Simulation summary

According to r²SCAN, MoP2 (Cmc21) (face: (0 1 0)) has a share of the equilibrium shape on {010} of 23 %.
According to r²SCAN, PtScY₂ (Pnma, No. 62) (face: (0 1 0)) has a share of the equilibrium shape on {010} of 5 %.